DFT results

the Mg-Pd compound MgPd2 (I4/mmm, no. 139) was studied in r²SCAN, where its distance between the nearest magnesium and palladium atoms equals 2.68 angstrom. Within HSE, RbNF6 (R-3, no. 148) is found to have a calculated minimum vertical gap between the valence and conduction bands of 4.66 eV and a calculated band gap in the presence of spin-orbit coupling of 4.62 eV. Within r²SCAN, CsLiBaP2O7 (P2_1/c, no. 14) is found to have a non-SOC r2SCAN band gap of 5.66 eV. CaBi2Cu2O4Se2 (I4/mmm, no. 139) was studied in r2SCAN+rVV10, where its ratio of absorption cross-section to particle volume for a small sphere suspended in water at wavelengths of 400 to 700 nm equals 6.9 μm²/μm³ and its ratio of absorption cross-section to particle volume for a small sphere suspended in water at wavelengths of 700 to 1350 nm equals 20 μm²/μm³.